Computed values

* Ti3C2F [P-4m2, tetragonal], +1.12% shear strain between [100] and [001]: PBEsol density of states N(E) averaged over approximately EF ± 0.2 eV 0.886 states/eV per atom, strain energy 0.298 meV/atom, τ 0.740 GPa
* Na2Mg2CSe [Pmm2]: r²SCAN density of states N(E) averaged over approximately EF ± 0.2 eV 0.045 states/eV per atom
* TiSe2, nanosheet, +3% biaxial strain in its plane: PBE density of states N(E) averaged over approximately EF ± 0.2 eV 0.230 states/eV per atom
* ordered HgTe0.5S0.5 [P4/mmm, tetragonal]: PBE density of states N(E) averaged over approximately EF ± 0.2 eV 0.516 states/eV per atom, average Fermi velocity 6.217 10⁵ m/s
* Ag2InN2I [I-4m2, tetragonal]: PBEsol density of states N(E) averaged over approximately EF ± 0.2 eV 0.320 states/eV per atom
* Ag2InSn [P4/mmm], +3% biaxial strain in the (001) plane: PBE+SOC density of states N(E) averaged over approximately EF ± 0.2 eV 0.375 states/eV per atom
* Ni2Ge [P6_3/mmc, hexagonal], at 6 GPa: LDA density of states N(E) averaged over approximately EF ± 0.2 eV 0.574 states/eV per atom
* CoNiGeSi [P2_1, monoclinic], +3.6% uniaxial strain along [010], other dimensions held: LDA density of states N(E) averaged over approximately EF ± 0.2 eV 0.463 states/eV per atom, strain energy 11.68 meV/atom, uniaxial stress (tension positive) 8.419 GPa
* Ni3Fe [Pmmn, orthorhombic], +2% biaxial strain in the (001) plane: WC density of states N(E) averaged over approximately EF ± 0.2 eV 0.941 states/eV per atom, degree of spin polarisation around EF -65.78 %, largest local spin magnetic moment μ_spin 2.904 μ_B; vs experimental value: unstrained Ni3Fe (phase not stated): ordered moment 2.91 μB (for Fe)
* NbSi2 [P6/mmm, hexagonal]: PBEsol density of states N(E) averaged over approximately EF ± 0.2 eV 0.503 states/eV per atom, energy difference ΔE with respect to the P6422 phase 476.6 meV/atom
* CsCl-type CuZr, -0.5% uniaxial strain along [110]: PBEsol density of states N(E) averaged over approximately EF ± 0.2 eV 1.362 states/eV per atom, average Fermi velocity 2.973 10⁵ m/s, strain energy 0.131 meV/atom, uniaxial stress (tension positive) -0.368 GPa
* Ga2InBi3 [P-3m1]: PBE+SOC density of states N(E) averaged over approximately EF ± 0.2 eV 0.508 states/eV per atom
* NiAl2 [Fm-3m, cubic]: MS2 density of states N(E) averaged over approximately EF ± 0.2 eV 0.421 states/eV per atom, average Fermi velocity 9.153 10⁵ m/s
* WC-type VN: revPBE (remark: doubtful) density of states N(E) averaged over approximately EF ± 0.2 eV 0.153 states/eV per atom
* TiMoTe4 [P-6m2, hexagonal], +1.5% biaxial strain in the (0001) plane: LDA density of states N(E) averaged over approximately EF ± 0.2 eV 0.337 states/eV per atom
* ordered W0.5Mo0.5Ge0.5Si1.5 [Amm2, orthorhombic]: r²SCAN density of states N(E) averaged over approximately EF ± 0.2 eV 0.075 states/eV per atom
* HfNbO4 [P-4m2, tetragonal], at 15 GPa: PBEsol density of states N(E) averaged over approximately EF ± 0.2 eV 0.655 states/eV per atom
* SnReSe2Te2 [Pm, monoclinic]: r2SCAN+rVV10 (remark: doubtful: the average over energy may be far from the value at the Fermi level itself, and can even change the other way) density of states N(E) averaged over approximately EF ± 0.2 eV 0.435 states/eV per atom
* PbSiSe3 [R3m, rhombohedral]: LDA density of states N(E) averaged over approximately EF ± 0.2 eV 0.233 states/eV per atom
* ordered Ge0.5Sn0.5C [R3m, rhombohedral]: r²SCAN density of states N(E) averaged over approximately EF ± 0.2 eV 0.149 states/eV per atom
* ZrSnSe2Te2, nanosheet: PBE density of states N(E) averaged over approximately EF ± 0.2 eV 0.263 states/eV per atom
* δ-AuSn [P63/mmc], +4.5% shear strain between [0001] and [11-20]: r²SCAN density of states N(E) averaged over approximately EF ± 0.2 eV 0.318 states/eV per atom, average Fermi velocity 11.59 10⁵ m/s, strain energy 3.513 meV/atom, τ 1.153 GPa
* Cr2AlNbSe6 [R3, rhombohedral]: revPBE density of states N(E) averaged over approximately EF ± 0.2 eV 0.284 states/eV per atom, degree of spin polarisation around EF -76.62 %, largest local spin magnetic moment μ_spin 2.551 μ_B
* CSi3 [P-4m2, tetragonal], +2.25% shear strain between [100] and [001]: PBE density of states N(E) averaged over approximately EF ± 0.2 eV 0.138 states/eV per atom, strain energy 2.619 meV/atom, τ 2.447 GPa